First-principles data

According to r2SCAN, Hᵢ diffusion in TiSi (titanium monosilicide) (space group Pnma) (highest saddle point on the [010] migration path, H adjacent to 1 Si and 2 Ti) has a d_min(H-Si) of 1.70 Å, a d_min(H-Ti) of 1.71 Å, a distance between the H atom and the closest Si site of the perfect lattice of 1.64 Å and a hydrogen hopping distance of 2.51 Å.
According to r2SCAN, Hᵢ diffusion in TiSi₂ (titanium disilicide) (space group Fddd) (at the highest-energy saddle point for 3D diffusion, H coordinated by 2 Si and 1 Ti) has a d_min(H-Si) of 1.68 Å, a d_min(H-Ti) of 1.74 Å, a distance between the H atom and the closest Si site of the perfect lattice of 1.49 Å and a hydrogen hopping distance of 2.46 Å.